First-principles data

Within DFT (PBEsol), the rutile HfO₂ (100) surface (4.9 Å slab) is found to have a valence band maximum below the vacuum level of 7.7 eV.

Within DFT (r2SCAN), B1 AlN is found to have a calculated band gap of 5.4 eV. In experiments on AlN (phase not stated), the band gap is 6.2 eV (298 K, second group's measurement, ±0.1 eV, optical absorption).

Within DFT (PBE), the (100) surface of PtPdSn8 (space group C222) (13.1 Å film) is found to have a surface energy of 0.7 J m⁻².

Within DFT (r2SCAN), NbWGeSi₃ (space group Pm) is found to have a density of states within about 0.4 eV of the Fermi energy of 0.247 states/eV per atom.